Calculated properties

a free-standing (101) slab of polar orthorhombic (Pca21) ZrO2 with 12 cation layers (polar axis c, 1×2 cell, with 1 × (O²⁻ added on the positive face and O²⁻ taken off on the negative face) per 74 Å² cell) was studied in r2SCAN+rVV10 (remark: not checked against measurements), where its mean cation Bader charge in cation layer 1 (counted from the polarization's positive face) equals 2.58 e, its mean cation Bader charge in cation layer 2 (counted from the polarization's positive face) equals 2.66 e, its mean cation Bader charge in cation layer 3 (counted from the polarization's positive face) equals 2.67 e, its mean cation Bader charge in cation layer 4 (counted from the polarization's positive face) equals 2.68 e, its mean cation Bader charge in cation layer 5 (counted from the polarization's positive face) equals 2.68 e and its mean cation Bader charge in cation layer 6 (counted from the polarization's positive face) equals 2.68 e. a freestanding Hf0.5Zr0.5O2 membrane with (101) faces and 8 cation layers, derived from the centrosymmetric Pbcn polymorph (indexed on a 4.9 × 5.7 × 5.2 Å cell, Hf and Zr in alternate planes, bare) was studied in r2SCAN+rVV10 (remark: not checked against measurements; it may have no barrier to the lower form; only metastable), where its mean cation Bader charge in cation layer 1 (counted from the face with the higher vacuum level) equals 2.61 e, its mean cation Bader charge in cation layer 2 (counted from the face with the higher vacuum level) equals 2.65 e, its mean cation Bader charge in cation layer 3 (counted from the face with the higher vacuum level) equals 2.66 e, its mean cation Bader charge in cation layer 4 (counted from the face with the higher vacuum level) equals 2.67 e, its mean cation Bader charge in cation layer 5 (counted from the face with the higher vacuum level) equals 2.67 e and its mean cation Bader charge in cation layer 6 (counted from the face with the higher vacuum level) equals 2.66 e. Within r2SCAN+rVV10, a free-standing (001) slab of polar orthorhombic (Pca21) HfO2 with 8 cation layers (polar axis c, in-plane lattice relaxed, with areas as cut, bare, faces named by its polarization as cut) (remark: not checked against measurements; the film left that phase as it relaxed, and what it became depends on the search) is found to have a mean cation Bader charge in cation layer 1 (counted from the polarization's positive face) of 2.59 e, a mean cation Bader charge in cation layer 2 (counted from the polarization's positive face) of 2.65 e, a mean cation Bader charge in cation layer 3 (counted from the polarization's positive face) of 2.65 e, a mean cation Bader charge in cation layer 4 (counted from the polarization's positive face) of 2.65 e, a mean cation Bader charge in cation layer 5 (counted from the polarization's positive face) of 2.65 e and a mean cation Bader charge in cation layer 6 (counted from the polarization's positive face) of 2.65 e. Within r2SCAN+rVV10, a free-standing β-Ga2O3 (100) slab (C2/m phase) with 4 cation layers (indexed on a 12.2 × 3.0 × 5.8 Å cell, bare) (remark: not checked against measurements) is found to have a mean cation Bader charge in cation layer 1 (counted from the surface, mean of both faces) of 1.92 e and a mean cation Bader charge in cation layer 2 (counted from the surface, mean of both faces) of 1.96 e.